Task: estimate the r²SCAN+rVV10 result for AgSbS [Pnma].
Answer: net magnetic moment μ 0.0 μB per atom

Task: estimate the DFT (PBEsol) result for Sc6TcPd5 [Cmmm].
Answer: net magnetic moment μ 0.0 μB per atom

Q: What does r2SCAN meta-GGA give for ternary skutterudite Co2Ge3Se3?
A: The net magnetic moment μ is 0.0 μB per atom.

Q: What does r²SCAN+U+rVV10 give for PdMn3O8 [R-3m] (remark: the magnetic order is undecided)?
A: The net magnetic moment μ is 0.8 μB per atom.